Crystal & Case & Functional & Remark & Result \\
\hline
TiN/o-ZrO2/TiN stack in short circuit ((001)-oriented Pca2_1 film, Ti-terminated (111) electrodes) & 8 cation planes thick, rock-salt TiN strained to fit the film, abrupt single-domain model, polarization counted from cubic fluorite, with 1/2 O removed and 1/2 N added for each outermost cation at its top interface, polarized away from the top interface & r²SCAN+rVV10 & not checked against measurements; a band edge is near the Fermi level in r2SCAN+rVV10, so carriers may spill into the film & zero-field OOP polarization of the mid-film geometry (ref. cubic fluorite) 45.0 μC/cm2; electric flux density at the center of the film 43.0 μC/cm2 \\
a shorted capacitor of polar (Pca21) HfO2 (001) between W(110) electrodes & 8 cation planes thick, bcc W strained to fit the film, abrupt single-domain model, polarization counted from cubic fluorite, with 1/2 O removed for each outermost cation at its top interface, polarized toward the top interface & r²SCAN+rVV10 & not checked against measurements & zero-field OOP polarization of the mid-film geometry (ref. cubic fluorite) 52.1 μC/cm2; electric flux density at the center of the film 51.5 μC/cm2; strain normal to the interface at the film's mid-thickness, taking bulk with the same in-plane lattice as zero 0.0 %; bulk-averaged out-of-plane polar cation–anion offset Δz_bulk 0.29 Å \\
polar orthorhombic Hf0.5Zr0.5O2(111) thin film (space group Pca2_1) with iridium (111) top and bottom electrodes shorted together & 6 cation planes thick, ordered alloy, fcc Ir strained to fit the film, abrupt single-domain model, polarization counted from cubic fluorite, with 1/2 O removed and 1/2 F added for each outermost cation at its top interface, polarized away from the top interface & r²SCAN+rVV10 & not checked against measurements & zero-field OOP polarization of the mid-film geometry (ref. cubic fluorite) 35.9 μC/cm2; electric flux density at the center of the film 37.2 μC/cm2; strain normal to the interface at the film's mid-thickness, taking bulk with the same in-plane lattice as zero -0.1 %; bulk-averaged out-of-plane polar cation–anion offset Δz_bulk 0.17 Å \\
shorted Hf0.5Zr0.5O2 FeCAP (Pca21 phase, (001) orientation) with RuAl(110) on both sides & N = 8 cation planes, ordered alloy, CsCl-type RuAl electrodes strained to the film, abrupt, single domain, P zero in cubic fluorite, 1/2 extra H per outermost cation at the top interface, P pointing away from the bottom interface & r²SCAN+rVV10 & not checked against measurements & zero-field OOP polarization of the mid-film geometry (ref. cubic fluorite) 56.5 μC/cm2; electric flux density at the center of the film 57.2 μC/cm2; strain normal to the interface at the film's mid-thickness, taking bulk with the same in-plane lattice as zero -0.2 %; bulk-averaged out-of-plane polar cation–anion offset Δz_bulk 0.29 Å \\
a shorted capacitor of polar (Pca21) HfO2 (001) between Mo(110) electrodes & 8 cation planes thick, bcc Mo strained to fit the film, abrupt single-domain model, polarization counted from cubic fluorite, with 1/2 O removed and 1/2 N added for each outermost cation at its top interface, polarized away from the top interface & r²SCAN+rVV10 & not checked against measurements & zero-field OOP polarization of the mid-film geometry (ref. cubic fluorite) 56.6 μC/cm2; electric flux density at the center of the film 57.3 μC/cm2; strain normal to the interface at the film's mid-thickness, taking bulk with the same in-plane lattice as zero -0.2 %; bulk-averaged out-of-plane polar cation–anion offset Δz_bulk 0.29 Å \\
Ir(001)/P4mm-PbZr0.5Ti0.5O3(001)/Ir(001) junction in short circuit & 16 cation planes thick, ending in (Zr,Ti)O2 below and PbO above, ordered alloy, fcc Ir strained to fit the film, abrupt single-domain model, polarized away from the top interface & r²SCAN+rVV10 & not checked against measurements; a band edge is near the Fermi level in r2SCAN+rVV10, so carriers may spill into the film & out-of-plane zero-field polarization of the structure at the film center 74.8 μC/cm2; electric flux density at the center of the film 72.6 μC/cm2 \\
shorted capacitor of tetragonal (P42/nmc) ZrO2 (100) between O-ended IrO2(100) electrodes & 8 cation planes thick, clamped to the polar phase's lattice, pseudocubic indices, fourfold axis in the plane along the polar phase's long axis, rutile IrO2 strained to fit the film, single domain & r²SCAN+rVV10 & not checked against measurements & zero-field OOP polarization of the mid-film geometry (ref. cubic fluorite) 0.0 μC/cm2; electric flux density at the center of the film 0.0 μC/cm2; strain normal to the interface at the film's mid-thickness, taking bulk with the same in-plane lattice as zero 0.0 % \\
short-circuited capacitor of monoclinic P21/c Hf0.5Zr0.5O2 (001) between N-terminated TiN(111) electrodes & 8 cation planes thick, ordered alloy, clamped to the polar phase's lattice, twofold axis a along the polar phase's long axis, rock-salt TiN strained to fit the film, abrupt single-domain model & r²SCAN+rVV10 & not checked against measurements; an electrode reconstructed & zero-field OOP polarization of the mid-film geometry (ref. cubic fluorite) 0.3 μC/cm2; electric flux density at the center of the film 0.6 μC/cm2; strain normal to the interface at the film's mid-thickness, taking bulk with the same in-plane lattice as zero 0.6 % \\
a shorted capacitor of tetragonal (P4mm) BaTiO3 (001) between Cr(001) electrodes & 16 cation planes thick, ending in TiO2 below and BaO above, bcc Cr strained to fit the film, abrupt single-domain model, polarized away from the top interface, reached by spontaneous reversal from the opposite polarity & r²SCAN+rVV10 & not checked against measurements; carriers spilled into the film in r2SCAN+rVV10, so barriers and fields reflect a pinned band edge, not the interface & out-of-plane zero-field polarization of the structure at the film center 36.4 μC/cm2; electric flux density at the center of the film 37.2 μC/cm2 \\
short-circuited W(110)/ZrO2(001)/W(110) capacitor with a polar Pca2_1 film & 8 cation planes thick, bcc W strained to fit the film, abrupt single-domain model, polarization counted from cubic fluorite, with 1/2 O added and 1/2 H added for each outermost cation at its top interface, polarized toward the top interface & r²SCAN+rVV10 & not checked against measurements & zero-field OOP polarization of the mid-film geometry (ref. cubic fluorite) 51.1 μC/cm2; electric flux density at the center of the film 50.5 μC/cm2; strain normal to the interface at the film's mid-thickness, taking bulk with the same in-plane lattice as zero 0.0 %; bulk-averaged out-of-plane polar cation–anion offset Δz_bulk 0.29 Å \\